Computed values

## CrPdO4 (space group Cmcm)
DFT-r2SCAN results
number of electrons in occupied 4d states per Pd atom: 8.3
VBM-referenced center of mass of the occupied Pd 4d partial DOS: -2.73 eV
number of electrons in occupied 3d states per Cr atom: 3.9
VBM-referenced center of mass of the occupied Cr 3d partial DOS: -4.92 eV
number of electrons in occupied 2p states per O atom: 4.7
VBM-referenced center of mass of the occupied O 2p partial DOS: -4.07 eV

## Sr3ScTi2O9 (space group P-3m1)
DFT-r2SCAN results
number of electrons in occupied 3d states per Sc atom: 1.3
occupied Sc 3d band centre relative to EF: -2.62 eV
number of electrons in occupied 3d states per Ti atom: 2.0
occupied Ti 3d band centre relative to EF: -3.11 eV
number of electrons in occupied 2p states per O atom: 5.0
occupied O 2p band centre relative to EF: -1.99 eV

## TaSe2 (tantalum diselenide) (space group P-1)
r2SCAN+rVV10 results
number of electrons in occupied 5d states per Ta atom: 3.9
number of electrons in occupied 4p states per Se atom: 4.3
occupied Se 4p band centre relative to EF: -3.63 eV

## NaGaTe2O6 (space group Pbca)
DFT-r2SCAN results
number of electrons in occupied 5p states per Te atom: 1.9
VBM-referenced center of mass of the occupied Te 5p partial DOS: -4.18 eV
number of electrons in occupied 2p states per O atom: 5.0
VBM-referenced center of mass of the occupied O 2p partial DOS: -2.65 eV

## AgIn5Ga4 (space group P4/mmm)
DFT-r2SCAN results
number of electrons in occupied 4s states per Ga atom: 1.4
occupied Ga 4s band centre relative to EF: -4.90 eV
number of electrons in occupied 4p states per Ga atom: 1.7
occupied Ga 4p band centre relative to EF: -3.79 eV

## AlCo2Hf2 (space group Cmmm)
DFT-r2SCAN results
number of electrons in occupied 5d states per Hf atom: 3.1
occupied Hf 5d band centre relative to EF: -2.32 eV
number of electrons in occupied 3d states per Co atom: 7.9
occupied Co 3d band centre relative to EF: -1.88 eV
number of electrons in occupied 3p states per Al atom: 2.4
occupied Al 3p band centre relative to EF: -2.70 eV

## InSc2N (space group Cmcm)
DFT-r2SCAN results
number of electrons in occupied 2p states per N atom: 4.2
occupied N 2p band centre relative to EF: -4.26 eV

## Pd2Ni2Hf3As4 (space group Pm)
DFT-r2SCAN results
number of electrons in occupied 4s states per As atom: 1.5
occupied As 4s band centre relative to EF: -12.31 eV
number of electrons in occupied 4p states per As atom: 3.8
occupied As 4p band centre relative to EF: -4.46 eV

## Ca2Al(SO4)2ClF2·4H2O (space group I4/m)
DFT-r2SCAN results
number of electrons in occupied 3p states per Cl atom: 5.8
VBM-referenced center of mass of the occupied Cl 3p partial DOS: -0.36 eV
number of electrons in occupied 2p states per O atom: 5.0
VBM-referenced center of mass of the occupied O 2p partial DOS: -3.25 eV
number of electrons in occupied 2p states per F atom: 5.7
VBM-referenced center of mass of the occupied F 2p partial DOS: -3.36 eV

## Sc5BTe4 (space group I4/m)
DFT-r2SCAN results
number of electrons in occupied 5p states per Te atom: 4.7
occupied Te 5p band centre relative to EF: -3.97 eV

## AlGa2Pt4La (space group R-3m)
DFT-r2SCAN results
number of electrons in occupied 5d states per La atom: 2.0
occupied La 5d band centre relative to EF: -2.47 eV
number of electrons in occupied 4f states per La atom: 0.2
occupied La 4f band centre relative to EF: -1.93 eV
number of electrons in occupied 5d states per Pt atom: 9.0
occupied Pt 5d band centre relative to EF: -3.82 eV

## Hf2Co2Sn (space group Cmmm)
DFT-r2SCAN results
number of electrons in occupied 5d states per Hf atom: 3.1
occupied Hf 5d band centre relative to EF: -2.43 eV
number of electrons in occupied 3d states per Co atom: 7.9
occupied Co 3d band centre relative to EF: -2.03 eV
number of electrons in occupied 5s states per Sn atom: 1.4
occupied Sn 5s band centre relative to EF: -7.89 eV